compound; symmetry; system; functional; remark; result
TaVP2; #44; on the lattice of VMoP2; DFT-PBEsol; -; "DOS near EF (about ±0.2 eV) 0.201 states/eV per atom; mean carrier speed at the Fermi energy 2.783 10⁵ m/s; direction-averaged ωp 1.668 eV; ρ0λ averaged over transport directions 76.05 10⁻¹⁶ Ω m²"
Sc2ZnGeO6; R3; -; r²SCAN+D3(BJ)-ATM; doubtful: it includes the strain energy of another functional's geometry; formation energy from the elements -2.80 eV per atom
PdZrSi; #216; -; PET-OMAD-S (machine-learned potential); -; incompressibility 139 GPa
TiMoSi3C5; #156; -; LAK; -; volume 11.6 Å³ per atom